orthorhombic PtCoW (#44), uniaxially strained by -1% along [010] by DFT-r2SCAN (remark: without LO-TO splitting) -> highest-frequency Γ mode without LO–TO splitting 233 cm⁻¹
tetragonal Ti2Ba3O6 (#139) by DFT-HSE06 -> N(E) within ~0.4 eV of EF 0.216 states/eV per atom